Simulation summary

Crystal; Space group; Functional; Result
Cs2RbZnF6; Fm-3m, cubic; r2SCAN; "μ0M 0.061 T; spin polarization at the Fermi level -100 %"
Mn2Co2RhIrAl2; P-4m2, tetragonal; r2SCAN; "μ0M 0.97 T; spin polarization at the Fermi level 47 %"
MoMnFe; R-3m, rhombohedral; r2SCAN; "μ0M 0.21 T; spin polarization at the Fermi level -18 %"
CrRuO4; Cmmm; r2SCAN+U; "μ0M 0.034 T; spin polarization at the Fermi level 57 %"
La4N3; R-3m, rhombohedral; r2SCAN+rVV10; "μ0M 0.035 T; spin polarization at the Fermi level -25 %"
Zr5FeSb2; I4/mcm, tetragonal; r2SCAN; "μ0M 0.19 T; spin polarization at the Fermi level 26 %"
Cu3Mo4O12; R-3, rhombohedral; r2SCAN+U; μ0M 0.17 T
Fe2Pt8Cu; C2/m; r2SCAN; "μ0M 0.66 T; spin polarization at the Fermi level -25 %"